Simulation summary

compound, symmetry, case, theory, result
MnFe3P4O16, "Pm, No. 6", -, PBE+U, net moment 0.04 μB per atom
SrCu2Sb2, "P4/nmm, No. 129", -, LDA, density of states within about 0.2 eV of the Fermi level 0.308 states/eV per atom
monoclinic HfO2, P21/c, -, GGA-PBE, mean electron mass 1.28 electron masses
RuCoSi2, "P4/mmm, No. 123", under 9 GPa pressure, r²SCAN, density of states within about 0.2 eV of the Fermi level 0.405 states/eV per atom